Q: What does r2SCAN+U give for weberite CrF$_7$Na$_2$Ni?
A: The occupation n_3d per Ni atom is 8.1, the band center ε_3d − E$_{VBM}$ of occupied Ni states is -1.88 eV, the occupation n_3d per Cr atom is 3.9, the band center ε_3d − E$_{VBM}$ of occupied Cr states is -1.95 eV, the occupation n_2p per F atom is 5.7 and the band center ε_2p − E$_{VBM}$ of occupied F states is -3.57 eV.

Task: estimate the DFT (r2SCAN) result for IrNiTa$_2$ in I4/mmm.
Answer: unscreened Drude plasma energy 6.29 eV, ħω of the lowest plasmon 16.03 eV, negative of the ratio of the real to the imaginary part of the permittivity at 633 nm 0.04, opaque-surface solar absorptance α$_{sol}$ 35 %, daylight transmission at 10 nm thickness 14 % and spectral extent of optical hyperbolicity 0.00 eV

Task: estimate the DFT (r2SCAN) result for TaTi$_5$ in Cm.
Answer: average Ti Bader charge 0.31 e and average Ta Bader charge -1.54 e

Task: estimate the DFT (r2SCAN) result for Au$_4$P$_8$Si in I4$_1$/a.
Answer: B/G 1.72, v$_l$ 4.40 km s⁻¹, transverse elastic wave velocity v$_t$ 2.52 km s⁻¹, average speed of sound 2.80 km s⁻¹, T$_{Debye}$ 312 K and minimum lattice contribution to the thermal conductivity 0.74 W/m-K

Q: What does r2SCAN+rVV10 give for BiLaOTe$_2$ in P4/nmm?
A: The conduction-band density-of-states effective mass is 1.2 mₑ, the conduction-band effective DOS at room temperature is 3.3e+19 cm⁻³, the ΔE to next CB is 0.00 eV, the hole effective mass m$_h$* is 1.0 mₑ, the hole DOS mass m$_{dh}$ is 3.6 mₑ and the valence band effective density of states N$_v$ at room temperature is 1.7e+20 cm⁻³.

Q: What does DFT (r2SCAN) give for Ba$_2$O$_6$PtY in Fm$\bar{3}$m?
A: The cell volume per atom is 15 Å³/atom.

Task: estimate the DFT (r2SCAN) result for Ti3Fe2Ga in P4/mmm.
Answer: perceptual lightness L* 78, colour parameter a* 2, b* (CIELAB color) 2 and chroma in the CIE L*a*b* colour space 3

Task: estimate the r2SCAN+rVV10 result for KPbSnBr6 in P-31c, no. 163.
Answer: m(Sn) 0.25 μB and m(Br) 0.09 μB

Q: What does DFT (r2SCAN) give for ordered LaPt$_2$As$_{0.5}$P$_{1.5}$ in P$\bar{4}$m2?
A: The occupation n_5d per La atom is 2.2, the La 5d-band center vs. E$_F$ (occupied states) is -3.33 eV, the occupation n_4f per La atom is 0.2, the La 4f-band center vs. E$_F$ (occupied states) is -2.27 eV, the occupation n_5d per Pt atom is 8.8 and the Pt 5d-band center vs. E$_F$ (occupied states) is -4.13 eV.

Task: estimate the DFT (r2SCAN) result for the 193Ir Mössbauer spectrum of Cs2KIrF6 in Fm-3m.
Answer: δ$_{IS}$ (Ir, rel. to Ir metal) -3.06 mm/s and quadrupole splitting (QS) at the Ir site 0.00 mm/s

Q: What does r2SCAN+rVV10 give for Cd$_4$MnTe$_5$ in I$\bar{4}$?
A: The occupation n_4d per Cd atom is 10, the band center ε_4d − E$_{VBM}$ of occupied Cd states is -8.30 eV, the occupation n_3d per Mn atom is 5.4, the band center ε_3d − E$_{VBM}$ of occupied Mn states is -2.92 eV, the occupation n_5s per Te atom is 1.9 and the band center ε_5s − E$_{VBM}$ of occupied Te states is -10.78 eV.

Q: What does GW (G0W0 from r2SCAN) give for ordered Mg$_{0.75}$Zn$_{0.25}$Se in P$\bar{4}$3m?
A: The calculated energy gap is 4.0 eV.

Q: What does DFT (r2SCAN) give for Ni$_2$SiZn in P4/mmm?
A: The resistivity × MFP, worst axis is 11.8 ×10⁻¹⁶ Ω m².

Task: estimate the hybrid DFT (HSE06) result for Ca$_2$FeNbO$_6$ in P2$_1$/c.
Answer: maximum absolute local magnetic moment on Fe (atomic-sphere integration) 4.06 μB

Q: What does r2SCAN+rVV10 give for the 121Sb Mössbauer parameters of ordered GaSb$_{0.75}$As$_{0.25}$ in P$\bar{4}$3m?
A: The isomer shift (IS) at the Sb site relative to InSb is 0.84 mm/s, the e²qQ for Sb is 1.16 mm/s, the antimony electric field gradient (V$_{zz}$) is -2.65 ×10²¹ V/m² and the asymmetry parameter of the electric field gradient at Sb is 0.00.

Q: What does DFT (r2SCAN) give for Al$_2$CrS$_4$ in P$\bar{1}$?
A: The electron band mass is 0.76 mₑ.